First-principles data

Measurements on TlReO4 (phase not stated) find a density of 6.89 g/cm³. We ran r2SCAN on tetragonal thallium perrhenate in I-42m and found that its theoretical density is 6.16 g/cc and its E_coh per atom is 5.12 eV/atom. When monoclinic H4Ta3W in P2/m is calculated with r2SCAN, the theoretical density is 15.26 g/cc, the E_hull (compound itself excluded from the hull) is 108 meV atom⁻¹, the E_coh per atom is 5.21 eV/atom and the electronic density of states at the Fermi level N(EF) is 0.30 per eV per atom. When Ba2SnO4 (I4/mmm) is measured, the density is 6.4 g/cm³ (nanostructure, experimental, nanocrystalline powder, hydrostatic in toluene). We ran r²SCAN+rVV10 on Ruddlesden-Popper barium orthostannate in I4/mmm and found that its theoretical density is 6.68 g/cc, its E_hull (compound itself excluded from the hull) is -28 meV atom⁻¹ and its E_coh per atom is 5.46 eV/atom. When C15 Fe2Sc is calculated with r2SCAN, the theoretical density is 5.97 g/cc, the E_hull (compound itself excluded from the hull) is -76 meV atom⁻¹, the E_coh per atom is 4.62 eV/atom and the electronic density of states at the Fermi level N(EF) is 0.63 per eV per atom.